Simulation summary

Formula; Space group; Case; Method; Remark; ω_max(Γ) [cm⁻¹]
Au2Cu2SbSn; I4mm, no. 107; (001) in-plane biaxial strain of +2%, no out-of-plane cell relaxation; DFT-r2SCAN; without LO-TO splitting; 164